Calculated properties

Within HSE06, yttrium hypocarbide (Y₂C) [Cmcm] (remark: doubtful: it includes the strain energy of another functional's geometry) is found to have a formation energy from the elements of -0.3 eV/atom.
Within MACE-MPA-0 (machine-learned potential), Ag1 Sc1 Te2 [R3m] is found to have a formation energy from the elements of -0.8 eV/atom.